Computed values

trigonal Ge3 Hg4 Si1 Te4 (space group P3m1, no. 156) by DFT (r2SCAN) => V/N 28.4 A^3/atom